Simulation summary

freestanding (011)-oriented antipolar Pbca ZrO₂ thin film with a thickness of 12 cation layers, clean slab, indexed to a 10.1 × 5.3 × 5.1 Å bulk cell by one-shot HSE06 on r2SCAN+rVV10 orbitals and geometries (remark: not checked against measurements; the k-mesh can miss a band edge) → average ionization potential of the two surfaces 7.38 eV, EA (average of both surfaces) 2.02 eV, calculated VBM–CBM gap (counting any surface states) 5.36 eV
vacuum-separated HfO₂ (111) slab containing 2 cation layers and constructed from the monoclinic structure (space group P21/c), O → 2 F substitution, 4 per 49 Å² on each side by one-shot HSE06 on r2SCAN+rVV10 orbitals and geometries (remark: this method missed its lab check; it may have no barrier to the lower form; only metastable; the k-mesh can miss a band edge) → ionization energy from the bulk VBM averaged over both surfaces 10.88 eV
slab model of the tetragonal Hf₀.₅Zr₀.₅O₂ (001) surface (P42/nmc, free-standing, 2 cation layers), indexed on a 3.6 × 3.6 × 5.2 Å cell, Hf and Zr in alternate planes, in-plane lattice relaxed, with areas as cut, bare, held to its symmetry by r2SCAN+rVV10 (remark: the same calculation in HSE06 missed its lab check; keeps its phase only while its symmetry is held; the k-mesh can miss a band edge) → ionization energy from the bulk VBM averaged over both surfaces 8.00 eV
free-standing rutile (P42/mnm) TiO₂(100) slab with 6 cation layers, pristine surface by r2SCAN+rVV10 (remark: the same calculation in HSE06 missed its lab check; the k-mesh can miss a band edge) → ionization energy from the bulk VBM averaged over both surfaces 7.69 eV
a free-standing (10-10) film of 6 cation layers cut from α (corundum, R-3c) Ga2O3, indexed on a 5.0 × 5.0 × 13.4 Å cell, bare by r2SCAN+rVV10 (remark: not checked against measurements; the k-mesh can miss a band edge) → average ionization potential of the two surfaces 7.31 eV, EA (average of both surfaces) 4.66 eV, calculated VBM–CBM gap (counting any surface states) 2.65 eV